We ran r2SCAN on a neutral O monovacancy in hexagonal MnInO3 (indium manganite) in #194 (O-rich) and found that its formation energy is 3.77 eV.
When a neutral N vacancy in CuHf6N4 in R-3m (N-rich) is calculated with r2SCAN, the formation energy is 3.77 eV.
When a neutral N monovacancy in tetragonal TaLa4N5 in #79 (N-rich) is calculated with r2SCAN, the formation energy is 3.57 eV.
When a neutral N monovacancy in hexagonal SnY4N3 in #194 (N-rich) is calculated with r²SCAN+rVV10, the formation energy is 4.80 eV.
When a neutral Te monovacancy in rhombohedral Cu3TbTe3 in #148 (Te-rich) is calculated with r²SCAN+rVV10, the formation energy is 2.47 eV.
When a neutral Te monovacancy in rhombohedral AlCdAsTe in #160 (Te-rich) is calculated with r²SCAN+rVV10, the formation energy is 1.48 eV.
We ran r2SCAN on a neutral Ag monovacancy in monoclinic CdAg2GeTe2Se2 in #5 (Ag-rich) and found that its formation energy is 0.53 eV.
When a neutral Mn monovacancy in monoclinic MnLi2F4 in #15 (Mn-rich) is calculated with r²SCAN+U, the formation energy is 4.99 eV.
When a neutral Ni monovacancy in orthorhombic HgNiZr in #63 (Ni-rich) is calculated with r2SCAN, the formation energy is 1.60 eV.
When a neutral O monovacancy in monoclinic Fe2TiO5 (ferric titanate) in #15 (O-rich) is calculated with r2SCAN, the formation energy is 3.91 eV.
We ran r2SCAN on a neutral Zr monovacancy in half-Heusler SnPdZr (Zr-rich) and found that its formation energy is 4.75 eV.
We ran r2SCAN on a neutral C monovacancy in trigonal V2C (divanadium carbide) in #164 (C-rich) and found that its formation energy is 2.94 eV.